First-principles data

| crystal | system | theory | remark | result |
|---|---|---|---|---|
| Si(100)-(2×1), with one OH and one H on each dimer, and every OH on the same side of the row | N atom (in a molecule with no bond to the surface; bonded to 2 C and Hf; one of 3 alike) of intact adsorbed HfCp(NMe2)3, coverage 0.85 per nm² | r²SCAN+rVV10 | the surface is metastable, as it has a lower form | nitrogen–carbon bond length 1.45 Å; nitrogen–hafnium bond length 2.03 Å; z coordinate relative to the highest non-hydrogen atom of the slab without adsorbate 4.6 Å |
| pristine Pt(111) | N atom (in C6H18N3Ti; bonded to 2 C and Ti) of the adsorbed product of the step Ti(NMe2)4 → Ti(NMe2)3* + NMe2*, surface coverage 0.94 nm⁻² | r²SCAN+rVV10 | the program warned about the relaxation's electronic state; the product may have lower forms | nitrogen–carbon bond length 1.45 Å; nitrogen–titanium bond length 1.91 Å; z coordinate relative to the highest non-hydrogen atom of the slab without adsorbate 3.7 Å |
| bare GaN(10-10) | N atom (in C2H6N; bonded to 2 C, and to Ga of the surface) of reacted SiH(NMe2)3 (split into C4H13N2Si (on Ga and N) and C2H6N (on Ga)), coverage 1.01 per nm² | r²SCAN+rVV10 | other products may be lower | nitrogen–carbon bond length 1.45 Å; N(adsorbate)-Ga(surface) bond distance 1.88 Å; z coordinate relative to the highest non-hydrogen atom of the slab without adsorbate 1.9 Å |
| pristine W(110) | N atom (bonded to 2 C and Hf; one of 2 alike) of intact adsorbed HfCp(NMe2)3, surface coverage 0.88 nm⁻² | r²SCAN+rVV10 | partly dissociated, with a bond stretched by over 18% | nitrogen–carbon bond length 1.45 Å; nitrogen–hafnium bond length 2.06 Å; z coordinate relative to the highest non-hydrogen atom of the slab without adsorbate 3.8 Å |